Compound	Symmetry	Theory	Shear modulus G [GPa]	Young's modulus E [GPa]
NaPb2LaSe4	Imma, #74	DFT-r2SCAN	25	62
FeMoO3	R-3, #148	r2SCAN+U	75	201
RbTlCr2V6O16	P1, #1	r2SCAN+U	62	162
LuMo5ReSe2S6	P1, #1	DFT-r2SCAN	43	112
C2H4B7N7	Pm, #6	r2SCAN+rVV10	81	197
Mn2HF3	P21/c	DFT-r2SCAN	28	74
LiTa3O8	C2/c, #15	DFT-r2SCAN	69	174
RbInP	C2/m, #12	r2SCAN+rVV10	22	53
AgAsTeO6	P-31c, #163	DFT-r2SCAN	33	88
Cs4KNiO4	Pbca, #61	r2SCAN+U	11	28
TaW5	Cmmm, #65	DFT-r2SCAN	142	367
CoFeAu2O4	P2/m	r2SCAN+U	61	163
SrCaSe2	R-3m, #166	r2SCAN+rVV10	33	82
TiAuIn	F-43m, #216	DFT-r2SCAN	47	125
SnGe2Se3	P3m1, #156	r2SCAN+rVV10	24	60
BaCa4Se5	R-3m, #166	DFT-r2SCAN	32	78
caesium iodate	R3m, #160	r2SCAN+rVV10	18	44
Ra3La(BO3)3	R-3, #148	DFT-r2SCAN	30	78
ErSiS	P3m1	DFT-r2SCAN	50	130
ScZrPd6	P6_3/mmc, #194	DFT-r2SCAN	76	199
OsSi7	R-3, #148	DFT-r2SCAN	100	243
Zr2PTe2	R-3m	r2SCAN+D4	27	67
Tl4RaSe7	Pmn2_1, #31	r2SCAN+rVV10	9	25
HoCoSb	F-43m, #216	DFT-r2SCAN	54	134
YBiAlTe3	P-3m1, #164	r2SCAN+D4	12	32
MnV3Cl8	P-3m1, #164	r2SCAN+U+rVV10	14	36
CaZnSbBr	P-3m1, #164	DFT-r2SCAN	11	28
divanadium pentoxide	C2/m, #12	r2SCAN+U	35	88
MgBeO2	I-42d, #122	r2SCAN+rVV10	74	194
CuHgZnInTe4	I-4, #82	DFT-r2SCAN	20	53
CaFeCoB6	Imm2, #44	DFT-r2SCAN	155	373
In2Al3Sb5	Cmc2_1, #36	r2SCAN+rVV10	28	70